{"compound": "(001) RhGe surface", "space_group": "Pnma", "system": "6.5 Å thin film", "method": "DFT-PBEsol", "average DOS within approximately ±0.2 eV of the Fermi level [states/eV per atom]": 0.504}